DFT results

## N occupying the oxygen site in underdense a-InGaZnO4 (ρ = 5.24 g cm⁻³)
HSE06 results
remark: a learned potential made the glass; not checked against measurements, and a related check on crystals missed
standard deviation over sites of the reaction energy of filling the O vacancy (from ½N2, charge 0 when empty and -1 when filled, Fermi level at the conduction band minimum): 0.55 eV
standard deviation over sites of the reaction energy of filling the O vacancy (from ½N2, charge +2 when empty and -1 when filled, Fermi level at the conduction band minimum): 0.57 eV